Computed values

Crystal & Space group & Case & Method & Remark & Result \\
\hline
Sc4CoZnAlGa & R-3m & 2 + 2 superlattice & GGA-PBEsol & - & average volume per atom 17 Å³ per atom \\
Ta2MoFe & P4/mmm & - & GGA-PBEsol & - & average volume per atom 15 Å³ per atom \\
CuSiAsS & R3m & - & GGA-PBEsol & - & ΔH_f -0.3 eV/atom \\
La4Au3Ga & Pmm2 & - & r²SCAN & - & density of states within about 0.4 eV of the Fermi energy 0.895 states/eV per atom \\
ordered Ta1.5Nb1.5Pt & R32 & 1/1 superlattice & r²SCAN & - & average volume per atom 17 Å³ per atom \\
Ca4CdSn2 & R-3m & - & OFR2 & doubtful: it includes the strain energy of another functional's geometry & ΔH_f -0.6 eV/atom \\
Zr4MnFeZn2 & Pmma & 2 + 2 superlattice & r²SCAN & - & crystal density 7.330 g/cm^3; mean nearest-neighbour (NN) spacing 2.780 Å; unit-cell parameter a 4.555 Å; unit-cell parameter b 6.622 Å; cell length c 9.110 Å; mean Fe–neighbor distance (8 nearest neighbors) 2.761 Å \\
HfNbSeSTe2 & P3m1 & 1/1 superlattice & rVV10 & - & density of states within about 0.4 eV of the Fermi energy 0.525 states/eV per atom; G_H 20.95 GPa; polycrystalline Young's modulus (Hill) 52.13 GPa; stiffness matrix element C11 88.01 GPa; stiffness matrix element C12 18.37 GPa; stiffness matrix element C13 15.18 GPa \\